First-principles data

formula	case	theory	remark	segregation energy from the same sort of site in bulk MoSi2 (negative if bound) (most stable site) [eV]
interstitial O at the (112)[1-10] symmetric tilt grain boundary in C11b MoSi2	1.22 solute atoms per nm²	r²SCAN	not checked against measurements	-1.89